Calculated properties

* Ti2CF2 (P-3m1), neutral F interstitial, 35-atom cell: r²SCAN DOS within ~0.4 eV of EF 0.308 states/eV per atom
* Ca4Zn3Sn (No. 166), substitutional Ga on the Zn site (8-fold site), 1 in every 12 substituted: r2SCAN+SOC DOS within ~0.4 eV of EF 0.522 states/eV per atom
* Cu14ZnGe (Amm2), neutral Cu vacancy (site 3 of 7), 48-atom cell: HSE06 DOS within ~0.4 eV of EF 0.233 states/eV per atom
* NbRu2Al (Fm-3m), Ga substituting for Al, 1 in 8: PBEsol DOS within ~0.4 eV of EF 0.117 states/eV per atom
* Pu3Al (No. 99): PBEsol+SOC DOS within ~0.4 eV of EF 2.361 states/eV per atom, largest single-site spin moment (m_max) 3.225 μB, largest magnitude of the atomic orbital moment μL 1.471 μB
* Nb4CoAs (No. 124): PBEsol DOS within ~0.4 eV of EF 0.831 states/eV per atom, Hill shear modulus 99.97 GPa, VRH Young's modulus 257.2 GPa, C11 326.0 GPa, C12 127.7 GPa, C13 138.5 GPa
* Ba5SnGe2 (No. 69), substitutional Ca on the Ba site (14-fold site), 1 in every 20 substituted: r²SCAN DOS within ~0.4 eV of EF 0.391 states/eV per atom
* HfZrIrGa3 (No. 160): PBEsol DOS within ~0.4 eV of EF 0.638 states/eV per atom, energy relative to the composition-weighted average of Hf2IrGa3 and Zr2IrGa3 in their R-3m forms 0.643 meV atom⁻¹